compound  symmetry  method  mean atomic volume [Å^3/atom]
SrScSi4  Pbam  r²SCAN  20
Pt4YLa  F-43m  r²SCAN  19
Cu4NaF8  C2/m  r²SCAN+U  14
Ir2SrSi2  I4/mmm  r²SCAN  18